At the HSE06 level, N_P (site 3 of 3) in Ga2Al4P3As3 [Cm, No. 8] (1 in 6) shows a theoretical widest gap in the density of states around EF of 0.937 eV and a theoretical E_LUMO − E_HOMO of 0.937 eV.

According to MS0, Vac_Ba^0 in Ba3AlN3 [P63/m, No. 176] (42-atom cell, from the pure elements) (remark: doubtful: it includes the strain energy of another functional's geometry) has an E_form of 4.3 eV.

At the optPBE-vdW level, the (110) LaTa2Fe3 surface [P4/mmm, No. 123] (6.4 Å film) shows a DOS within ~0.2 eV of EF of 1.250 states/eV per atom, a spin polarization near the Fermi level of -45.20 % and a largest atomic spin magnetic moment of 1.502 μB.

At the HSE06 level, Ba4S3O [P-43m] shows a cell volume per atom of 38 Å³ per atom.

At the PBEsol level, the (110) CaZnSn surface [F-43m, No. 216] (4.7 Å film) shows a work function φ of 3.0 eV.

According to r²SCAN+SOC, Au substituting for Cu (site 2 of 2) in PtCu3 [I4/mmm] (1 in 24) (remark: doubtful: it includes the strain energy of another functional's geometry) has an energy of substitution of 0.4 eV.

According to rVV10, P_Se in TeOSe [P21/m, No. 11] (1 in 8) has an energy of substitution of 1.4 eV.

According to v2-sregTM, the (110) CaLa2Zn surface [P4mm, No. 99] (5.2 Å film) has a DOS within ~0.2 eV of EF of 1.289 states/eV per atom.

According to PBEsol, Sc3HfO [Cm] has a theoretical E_gap of 0.0 eV.

According to r2SCAN, Se substituting for Cl in K3YCl6 [R-3] (1 in 24) has a theoretical widest gap in the density of states around EF of 3.418 eV and a theoretical E_LUMO − E_HOMO of 0.907 eV.

At the r2SCAN level, Ca2ZnO3 [Cmc21, No. 36] shows a me* of 0.42 m_e.

At the r2SCAN level, the (001) surface of MgPd2 [Pnma] (12.2 Å film) shows a mean nearest-neighbour distance of 2.646 Å, a vertical distance between the film's topmost and bottommost nuclei of 10.67 Å and a shortest interatomic contact of 2.551 Å.

According to HISS, the (010) Rb3LuF6 surface [C2/m, No. 12] (13.1 Å film) has a theoretical E_gap of 8.2 eV.

According to SevenNet-0 (machine-learned potential), Cd_Ga in Y3Pd4Ga4 [C2/m, No. 12] (1 in 12) has an energy of substitution of 0.7 eV.

According to HSE06, Tl2ReBr6 [C2/m, No. 12] (remark: not the ground state; doubtful: it includes the strain energy of another functional's geometry) has an E_f of -0.7 eV atom⁻¹.

According to HSE06+D3(BJ), InSb3S2Te4 [P1, No. 1] (remark: doubtful: it includes the strain energy of another functional's geometry) has an E_f of -0.2 eV atom⁻¹.

According to r2SCAN, a (100)-oriented slab of Na3CrO4 (about 10 Å thick (on the ordered crystal's own axes), with Se for the outermost O) has a magnetization M of 0.1 μB per atom.

According to HSE06, LiZrRhPb [F-43m] has a theoretical direct band gap of 2.207 eV.

At the MS-PBEl level, the (010) TiCoAl surface [Cmcm, No. 63] (10.4 Å film) shows a DOS within ~0.2 eV of EF of 0.790 states/eV per atom.

According to r2SCAN, the (110) surface of NbV2Mo [P4/mmm] (4.3 Å film) has a mean nearest-neighbour distance of 2.483 Å, a vertical distance between the film's topmost and bottommost nuclei of 2.207 Å and a shortest interatomic contact of 2.439 Å.

According to PBEsol, the (11-20) Cs4ZnAs2 surface [R-3m, No. 166] (6.2 Å film) has a valence band maximum below the vacuum level of 1.8 eV.

At the r2SCAN level, an isolated sheet of CrMnSe4 [P2/m, No. 10] (1 layer) shows a DOS within ~0.2 eV of EF of 0.305 states/eV per atom, a spin polarization near the Fermi level of 62.35 % and a largest atomic spin magnetic moment of 3.281 μB.

According to r2SCAN, the (100) ZrAuCu surface [I4mm, No. 107] (8.5 Å film) has a DOS within ~0.2 eV of EF of 0.628 states/eV per atom.

According to r²SCAN+SOC, Ti2WCu [P4/mmm, No. 123] has a cell volume per atom of 15 Å³ per atom.